Computed values

Within DFT-r2SCAN, monoclinic Cs2Hf6O13 (C2/m, #12) is found to have a net moment of 0.00 μB per atom.